Computed values

Formula; Case; Method; Remark; Quadrupole coupling C_Q of ⁶⁷Zn [MHz]
melt-quenched amorphous InGaZnO4 (quench rate 270 K/ps); "Zn atom (bonded to 5 O; to 6 O without the defect; 3.98 Å from the defect) at interstitial H (charge -1; as H on metal; nearest metals Zn at 1.7 Å, In at 1.9 Å, Zn at 2.6 Å, Ga at 2.8 Å and Ga at 3.0 Å)"; LAK on r2SCAN geometries; "such values missed their lab check; a learned potential made the glass; usually not the lowest form at this charge"; -19.2